Computed values

Q: What does DFT-r2SCAN give for CoS2 (space group Pa-3)?
A: The mean Bader basin volume (Co) is 9.8 Å³ and the mean Bader basin volume (S) is 16.2 Å³.

Q: What does DFT-r2SCAN give for Li3AgNp2S6 (space group C2/m)?
A: The mean Bader basin volume (Li) is 3.9 Å³, the mean Bader basin volume (Ag) is 18.4 Å³, the mean Bader basin volume (Np) is 18.9 Å³ and the mean Bader basin volume (S) is 28.9 Å³.

Q: What does r2SCAN+rVV10 give for PdIrBr6 (space group #12)?
A: The mean Bader basin volume (Pd) is 17.5 Å³, the mean Bader basin volume (Ir) is 16.0 Å³ and the mean Bader basin volume (Br) is 30.1 Å³.

Task: estimate the DFT-r2SCAN result for Fe7Ge4 (space group #63).
Answer: mean Bader basin volume (Fe) 11.2 Å³ and mean Bader basin volume (Ge) 15.8 Å³

Q: What does DFT-r2SCAN give for Ti5AgZn6 (space group Immm)?
A: The mean Bader basin volume (Ti) is 12.2 Å³, the mean Bader basin volume (Ag) is 18.9 Å³ and the mean Bader basin volume (Zn) is 17.5 Å³.

Task: estimate the DFT-r2SCAN result for YbPt2Si (space group Pnma).
Answer: mean Bader basin volume (Yb) 14.2 Å³, mean Bader basin volume (Pt) 21.6 Å³ and mean Bader basin volume (Si) 11.5 Å³

Task: estimate the r2SCAN+U result for AgCrF4 (space group #53).
Answer: mean Bader basin volume (Ag) 20.3 Å³, mean Bader basin volume (Cr) 7.5 Å³ and mean Bader basin volume (F) 12.8 Å³

Q: What does DFT-r2SCAN give for TaV2Mo8 (space group C2/m)?
A: The mean Bader basin volume (Ta) is 15.4 Å³, the mean Bader basin volume (V) is 11.1 Å³ and the mean Bader basin volume (Mo) is 16.4 Å³.

Task: estimate the DFT-r2SCAN result for Ba8Al10O5(BO3)12 (space group P-1).
Answer: mean Bader basin volume (Ba) 23.9 Å³, mean Bader basin volume (Al) 3.5 Å³, mean Bader basin volume (B) 1.6 Å³ and mean Bader basin volume (O) 16.5 Å³

Task: estimate the DFT-r2SCAN result for Ba3ScSn2O9 (space group #164).
Answer: mean Bader basin volume (Ba) 22.0 Å³, mean Bader basin volume (Sc) 8.2 Å³, mean Bader basin volume (Sn) 9.6 Å³ and mean Bader basin volume (O) 13.5 Å³

Q: What does r2SCAN+rVV10 give for La6Ge2AsS3 (space group C2/m)?
A: The mean Bader basin volume (La) is 23.2 Å³, the mean Bader basin volume (Ge) is 35.4 Å³, the mean Bader basin volume (As) is 34.5 Å³ and the mean Bader basin volume (S) is 30.3 Å³.

Q: What does DFT-r2SCAN give for YPd4Cu3 (space group #123)?
A: The mean Bader basin volume (Y) is 13.1 Å³, the mean Bader basin volume (Pd) is 17.5 Å³ and the mean Bader basin volume (Cu) is 12.2 Å³.

Q: What does DFT-r2SCAN give for Th(AsO4)F (space group #12)?
A: The mean Bader basin volume (Th) is 17.1 Å³, the mean Bader basin volume (As) is 7.9 Å³, the mean Bader basin volume (O) is 16.6 Å³ and the mean Bader basin volume (F) is 15.8 Å³.

Q: What does r2SCAN+U give for BiFeO4 (space group #88)?
A: The mean Bader basin volume (Bi) is 12.3 Å³, the mean Bader basin volume (Fe) is 8.3 Å³ and the mean Bader basin volume (O) is 12.1 Å³.

Q: What does DFT-r2SCAN give for CrU2Se6 (space group #14)?
A: The mean Bader basin volume (Cr) is 10.3 Å³, the mean Bader basin volume (U) is 19.7 Å³ and the mean Bader basin volume (Se) is 27.0 Å³.

Q: What does DFT-r2SCAN give for Ag2MoO5 (space group #15)?
A: The mean Bader basin volume (Ag) is 17.4 Å³, the mean Bader basin volume (Mo) is 11.2 Å³ and the mean Bader basin volume (O) is 15.4 Å³.

Q: What does r2SCAN+rVV10 give for WMo2Te2Se4 (space group #156)?
A: The mean Bader basin volume (W) is 16.0 Å³, the mean Bader basin volume (Mo) is 14.2 Å³, the mean Bader basin volume (Te) is 29.6 Å³ and the mean Bader basin volume (Se) is 25.6 Å³.

Task: estimate the r2SCAN+rVV10 result for C6H4CuN4O2 (space group #14).
Answer: mean Bader basin volume (Cu) 11.2 Å³, mean Bader basin volume (C) 9.0 Å³, mean Bader basin volume (O) 15.1 Å³, mean Bader basin volume (N) 13.7 Å³ and mean Bader basin volume (H) 6.1 Å³

Task: estimate the DFT-r2SCAN result for Zr4N5 (space group #12).
Answer: mean Bader basin volume (Zr) 11.2 Å³ and mean Bader basin volume (N) 14.8 Å³

Task: estimate the DFT-r2SCAN result for Mn3Ni (space group #194).
Answer: mean Bader basin volume (Mn) 12.5 Å³ and mean Bader basin volume (Ni) 14.3 Å³

Q: What does DFT-r2SCAN give for Ir3Cu (space group #166)?
A: The mean Bader basin volume (Ir) is 14.7 Å³ and the mean Bader basin volume (Cu) is 10.7 Å³.

Task: estimate the DFT-r2SCAN result for Hf6FeTe2 (space group #189).
Answer: mean Bader basin volume (Hf) 17.7 Å³, mean Bader basin volume (Fe) 20.1 Å³ and mean Bader basin volume (Te) 28.6 Å³

Q: What does DFT-r2SCAN give for Y5Ni2Pd (space group #140)?
A: The mean Bader basin volume (Y) is 19.0 Å³, the mean Bader basin volume (Ni) is 26.4 Å³ and the mean Bader basin volume (Pd) is 37.8 Å³.

Task: estimate the DFT-r2SCAN result for LuRhAl (space group #62).
Answer: mean Bader basin volume (Lu) 14.7 Å³, mean Bader basin volume (Rh) 29.8 Å³ and mean Bader basin volume (Al) 10.0 Å³

Q: What does DFT-r2SCAN give for Ca2Zn4InGa3 (space group #115)?
A: The mean Bader basin volume (Ca) is 14.7 Å³, the mean Bader basin volume (Zn) is 19.2 Å³, the mean Bader basin volume (In) is 24.0 Å³ and the mean Bader basin volume (Ga) is 22.1 Å³.

Task: estimate the r2SCAN+rVV10 result for Zn3Te2Se (space group #9).
Answer: mean Bader basin volume (Zn) 16.1 Å³, mean Bader basin volume (Te) 38.5 Å³ and mean Bader basin volume (Se) 31.5 Å³

Task: estimate the DFT-r2SCAN result for La5Fe2Cu (space group #140).
Answer: mean Bader basin volume (La) 28.4 Å³, mean Bader basin volume (Fe) 23.9 Å³ and mean Bader basin volume (Cu) 30.2 Å³

Q: What does DFT-r2SCAN give for IrZnIn2 (space group #194)?
A: The mean Bader basin volume (Ir) is 22.9 Å³, the mean Bader basin volume (Zn) is 14.2 Å³ and the mean Bader basin volume (In) is 18.2 Å³.

Q: What does r2SCAN+rVV10 give for LaY2Te3 (space group Immm)?
A: The mean Bader basin volume (La) is 24.4 Å³, the mean Bader basin volume (Y) is 17.6 Å³ and the mean Bader basin volume (Te) is 41.2 Å³.

Task: estimate the DFT-r2SCAN result for Sc3O2Se2 (space group C2/m).
Answer: mean Bader basin volume (Sc) 10.1 Å³, mean Bader basin volume (O) 14.4 Å³ and mean Bader basin volume (Se) 30.4 Å³

Q: What does DFT-r2SCAN give for Ca2MgF6 (space group P42/mnm)?
A: The mean Bader basin volume (Ca) is 11.8 Å³, the mean Bader basin volume (Mg) is 4.6 Å³ and the mean Bader basin volume (F) is 16.3 Å³.

Q: What does DFT-r2SCAN give for Cs3PO4 (space group Pnma)?
A: The mean Bader basin volume (Cs) is 34.2 Å³, the mean Bader basin volume (P) is 2.9 Å³ and the mean Bader basin volume (O) is 17.5 Å³.